When NiCu4 (space group #166) is calculated with GGA-PBEsol, the ΔH_f is 0.0 eV per atom.
When ZrNbCN (space group R3m) is calculated with r²SCAN, the ΔH_f is -1.3 eV per atom.
When Zr2CN (space group #12) is calculated with TPSS (remark: doubtful: it includes the strain energy of another functional's geometry), the ΔH_f is -1.5 eV per atom.
When HfSi2 (space group #191) is calculated with r²SCAN, the ΔH_f is -0.1 eV per atom.
We ran r²SCAN on NaCr2S4 (space group #10) and found that its ΔH_f is -1.1 eV per atom.
We ran r2SCAN+D3(BJ) on BiTeF (space group P63mc) and found that its ΔH_f is -1.2 eV per atom.
When Ag2CuBi (space group #25) is calculated with PBE+D3(BJ) (remark: doubtful: it includes the strain energy of another functional's geometry), the ΔH_f is 0.2 eV per atom.
We ran GGA-PBEsol on cubic SrRuO3 and found that its ΔH_f is -1.9 eV per atom.